Simulation summary

Calculations on FePt3Ni4 (Immm) with PET-OMat-S (machine-learned potential) yield an average volume per atom of 12.7 A^3/atom.
Calculations on Cd3Hg3Se2Te4 (No. 8) with HSE06 yield an average volume per atom of 33.2 A^3/atom.
Calculations on the Ti-Ag compound TiAg (No. 74) with HSE06 yield a magnetization M of 0.91 μB/atom.
Calculations on the Ta-Fe-Cu compound Ta5Fe4Cu (No. 123) with HSEsol yield a computed band gap of 0.00 eV.
Calculations on MgHg3SeTe3 (No. 156) with GGA-PBEsol yield a Voigt–Reuss–Hill shear modulus of 12.28 GPa, a VRH-averaged elastic modulus E of 33.53 GPa, a C11 of 59.24 GPa, a C12 of 36.28 GPa, a C13 of 28.67 GPa and a C33 of 68.90 GPa.
Calculations on the titanium indium lead nitride Ti4InPbN2 (No. 187) (ε_biax = -2.4% in the (0001) plane) with GGA-PBEsol yield an average DOS within approximately ±0.2 eV of the Fermi level of 0.654 states/eV per atom, an energy relative to the unstrained structure of 10.61 meV per atom and an average in-plane stress (σxx + σyy)/2 (tensile > 0) of -3.398 GPa.
Calculations on the titanium palladium silicide TiPdSi (No. 129) with SevenNet-0 (machine-learned potential) (remark: doubtful: the cell is unstable against strain in DFT) yield a C11 of 140.9 GPa, a C12 of 121.0 GPa, a C13 of 126.9 GPa, a C33 of 298.7 GPa and a C44 of -204.6 GPa.
With HSE06, we obtain for Ge2H2Cl4 (P21/c) (remark: doubtful) a harmonic mean of the directional hole effective masses of 2.570 m0.